Simulation summary

Formula; Space group; System; Method; Remark; Result
rhombohedral Y3C2; #166; -0.8% equibiaxial strain in (11-20); r2SCAN; -; "unit-cell parameter a 3.613 angstrom; c 27.98 angstrom; crystal density 4.556 g/cm3; avg. NN distance r_NN 2.423 angstrom; minimum first-shell distance around C 2.375 angstrom; distance from carbon to the furthest atom in its first coordination sphere 2.636 angstrom"
Sn2As2Se5; P-3m1; -; HSE06+D3; -; V/N 24.4 Å³ per atom
monoclinic TlKO; #12; -3.6% [010] uniaxial strain; HSE06; -; average electron effective mass 0.39 m_e
Ta3ReS6Se2; Imm2; +3% biaxial strain in the (010) plane; vdW-DF-cx; -; calculated band gap 0.00 eV
rhombohedral VS2H; #160; -; r2SCAN+D3(BJ); -; directionally averaged hole effective mass (harmonic mean) 2.357 m_e
tetragonal Sn2InCo3; #99; -; LDA; -; magnetic moment per atom 0.58 μ_B/atom
TiMnFe2Ir2Al2; I-4; -; PET-OMat-S (machine-learned potential); -; formation energy -0.56 eV/atom
Li2HfZr3N6; Cm; at 2 GPa; HSE06; -; calculated band gap 2.80 eV
tetragonal V2CrCN2; #139; -; PET-OMat-S (machine-learned potential); "not the ground state; without LO-TO splitting"; highest optical phonon frequency at Γ 725 1/cm
Na3CaYSe4; P-43m; -; r2SCAN; doubtful: it includes the strain energy of another functional's geometry; formation energy -1.49 eV/atom
trigonal Al2CuNiCo; #156; -; EAM (force field); -; bulk modulus B 104 GPa
triclinic C14H10N4O4; #2; at 1 GPa; HSE06+D3(BJ); -; calculated band gap 4.13 eV
cubic Hg3Sc2Sb4; #215; +3.6% [110] uniaxial strain; PET-MAD-S 1.6 (machine-learned potential); -; "strain-induced change in total energy 5.363 meV/atom; σ (uniaxial, tension positive) 1.275 GPa"
monoclinic TiTaSi4; #13; -; PBEsol; -; electronic density of states near the Fermi level (within about 0.4 eV) 0.286 states/eV per atom
hexagonal PdZr6Se2; #189; at 15 GPa; PBEsol; -; electronic density of states near the Fermi level (within about 0.2 eV) 0.543 states/eV per atom
rhombohedral Ca4Se3; #166; +1.5% equibiaxial strain in (11-20); r2SCAN; -; V/N 29.8 Å³ per atom
cubic CrRb3Te4; #217; -1.5% equibiaxial strain in (001); LDA; -; "electronic density of states near the Fermi level (within about 0.2 eV) 0.537 states/eV per atom; degree of spin polarisation around E_F 99.60 %; largest on-site spin moment 1.376 Bohr magnetons"
Sc4CoCu2Ga; R-3m; +2.4% biaxial strain in the (10-10) plane; PBEsol; -; calculated band gap 0.00 eV
Cr6InP; Pm-3; -; SevenNet-l3i5 (machine-learned potential); -; bulk modulus B 307 GPa
Cu4Hg2SiGeS8; Amm2; -; SevenNet-l3i5 (machine-learned potential); -; formation energy -0.34 eV/atom
tetragonal ZnCaSr4; #123; -1.2% equibiaxial strain in (001); r2SCAN+SOC; -; "electronic density of states near the Fermi level (within about 0.2 eV) 1.153 states/eV per atom; strain-induced change in total energy 1.094 meV/atom; mean in-plane stress (negative in compression) -0.356 GPa"
trigonal ordered Ta0.5Nb0.5S2; #164; +2% equibiaxial strain in (0001); HSE06+D3(BJ); -; V/N 18.5 Å³ per atom
cubic Mn3MoS4; #215; -; MACE-MPA-0 (machine-learned potential); -; bulk modulus B 23 GPa
InAl2NAs2; P3m1; -; HSE06; doubtful: it includes the strain energy of another functional's geometry; formation energy -0.27 eV/atom